First-principles data

formula	case	theory	remark	result
unsupported 6-cation-layer HfO$_{2}$ (010) slab cleaved from the centrosymmetric orthorhombic Pbcn phase	indices for (a, b, c) = (4.9, 5.7, 5.2) Å, 2 H$_{2}$O(ads) per 25 Å² on each side	HSE06 on r2SCAN+rVV10 geometries	not checked against measurements; it may have no barrier to the lower form; sensitive to the arrangement of H; only metastable	magnitude of the difference between its faces' vacuum levels 0.03 eV; change in ionisation energy from the bare film (from the bulk band edge, mean of both faces) -1.06 eV
m-Hf$_{0.5}$Zr$_{0.5}$O$_{2}$ (001) slab in vacuum (P21/c, 6 cation layers)	hafnium and zirconium occupying alternate planes, 2 HF added to each face of the 27 Å² cell	r2SCAN+rVV10	not checked against measurements; sensitive to the arrangement of H	magnitude of the difference between its faces' vacuum levels 0.47 eV; change in ionisation energy from the bare film (from the bulk band edge, mean of both faces) -0.01 eV
freestanding rutile-type GeO$_{2}$ (P42/mnm) nanosheet with (100) faces and a thickness of 6 cation layers	2×2 lateral supercell (A = 51 Å²), top and bottom surfaces each carrying 3 H$_{2}$O	r2SCAN on r2SCAN+rVV10 geometries	not checked against measurements; sensitive to the arrangement of H	magnitude of the difference between its faces' vacuum levels 0.00 eV